| Compound | Space group | System | Method | Remark | Result |
|---|---|---|---|---|---|
| Sn3GeSi2 | Imm2, no. 44 | - | PBEsol | - | transverse speed of sound in a polycrystal 2.630 km/s; elastic Debye temperature 288.4 K |
| ordered BaYAgSe0.5S2.5 | Cm, no. 8 | at the lattice parameters of Ba2La2Ag2SeS5 | r2SCAN+SOC | - | computed band gap 1.6 eV |
| CoNbSi | F-43m, no. 216 | +1.5% uniaxial strain parallel to [111] | PET-OMat-S (machine-learned potential) | - | volume 15 Å³/atom |
| IrTa2 | I4/mcm, no. 140 | - | PET-OMat-S (machine-learned potential) | without LO-TO splitting | highest zone-center phonon 247 cm-1 |
| ordered MgSe0.4Te0.6 | I-4m2, no. 119 | - | MACE-MPA-0 (machine-learned potential) | - | shear modulus (Hill average) 14.54 GPa; Young's modulus (Hill average) 39.05 GPa; elastic constant C11 66.25 GPa; elastic constant C12 23.79 GPa; elastic constant C13 34.90 GPa; elastic constant C33 53.33 GPa |
| wurtzite InN | P63mc | +1.8% shear strain between [1-100] and [11-20] | r²SCAN | - | mean distance to the nearest neighbour 2.162 Å; shortest distance from N to its first shell of neighbours 2.162 Å; longest distance from N to its first shell of neighbours 2.173 Å |
| BSi2As | I-42d, no. 122 | +1.5% (001) biaxial strain | optB86b-vdW | - | lowest optical phonon at the zone centre (negative if imaginary) 145.5 cm⁻¹ |
| Ga6Se5S | P3m1, no. 156 | - | HSE06+D3(BJ) | - | volume 23 Å³/atom |
| ordered HgS0.4Se0.2Te0.4 | C2/m, no. 12 | - | LDA | doubtful: it includes the strain energy of another functional's geometry | formation energy -0.1 eV/atom |
| AlGa4Ir4B | C2/m, no. 12 | - | PBEsol | - | lowest optical phonon at the zone centre (negative if imaginary) 35.45 cm⁻¹ |
| PbS | R3m, no. 160 | - | r²SCAN | - | lowest optical phonon at the zone centre (negative if imaginary) 36.48 cm⁻¹ |
| Li2CaI4 | C2/m | - | r²SCAN | - | density 3.605 g/cm³; mean distance to the nearest neighbour 2.806 Å; lattice constant a 14.85 Å; lattice constant b 4.608 Å; lattice constant c 7.771 Å; β of the conventional cell 103.3 ° |
| Al4Pt2Ru | R-3m, no. 166 | - | HSE12s+SOC | - | volume 15 Å³/atom |
| AlNi6Zr | P4/mmm, no. 123 | - | EAM (force field) | - | volume 12 Å³/atom |
| ordered Ta0.5Nb0.5W0.5Mo1.5 | Pm, no. 6 | - | PBEsol | doubtful: it relaxed to a cell whose proportions differ from the given one's by over 8% | formation energy -0.1 eV/atom |
| WLuO4 | P2/c, no. 13 | - | r²SCAN | - | lattice constant a 5.048 Å; lattice constant b 5.502 Å; lattice constant c 5.143 Å; density 9.925 g/cm³; mean distance to the nearest neighbour 1.955 Å; β of the conventional cell 97.91 ° |
| Sr2H4SeS3 | Cm | -3% uniaxial strain along [001] | r2SCAN+D3(BJ) | - | computed band gap 3.6 eV |
| Mo2Ti3 | R-3m, no. 166 | - | HISS | - | volume 16 Å³/atom |
| Al2GaP2Sb | I-4m2, no. 119 | under 2 GPa pressure | SCAN | - | volume 23 Å³/atom |
| Al5N2As3 | I-4m2 | - | PBEsol0 | - | computed smallest direct gap 2.787 eV |
| PtSrGe3 | I4mm, no. 107 | - | r²SCAN | - | resistivity times mean free path, ρλ (along c) 20.40 10⁻¹⁶ Ω m² |
| PrNi2SiGe | Cmcm | - | PBEsol | not the ground state | magnetic moment 0.4 μB/atom |
| BaTiN2 | I-42d | - | r²SCAN | - | static dielectric constant 22 |
| AlPd2LaMg | I-4m2, no. 119 | - | TM | - | formation energy -0.6 eV/atom |